RbNaHgF6 [P312] by SevenNet-0 (machine-learned potential) (remark: without LO-TO splitting) → highest optical phonon frequency at Γ 333 cm-1
Hg2BC2 [I4/mmm] by PET-OMat-S (machine-learned potential) → frequency of the lowest Γ-point optical mode (negative values denote imaginary frequencies) 44.96 cm-1
In4Ga3P3As4 [R3m], uniaxially strained by +3% along [0001] by GGA-PBEsol → calculated electronic band gap 0.00 eV
InAl2GaN2Sb2 [Pm] by GGA-PBEsol → enthalpy of formation -0.22 eV atom⁻¹
SrLi2GeS2Se2 [C2], -2% biaxial strain in the (001) plane by MS0 → calculated electronic band gap 2.29 eV
L10 VIr [P4/mmm] by optB88-vdW → density of states within about 0.2 eV of the Fermi energy 1.131 states/eV per atom, average electron speed at the Fermi level 4.404 10⁵ m/s
YZr2N3 [P-3m1] by PET-OMat-S (machine-learned potential) (remark: without LO-TO splitting) → highest optical phonon frequency at Γ 475 cm-1
SrCo2CuO4 [P4/mmm] by GGA-PBEsol → density of states within about 0.4 eV of the Fermi energy 0.800 states/eV per atom, spin polarization near the Fermi level -65.26 %, highest zone-center phonon frequency of the computed cell 581.9 cm-1, largest local magnetic moment (spin contribution) 1.748 μB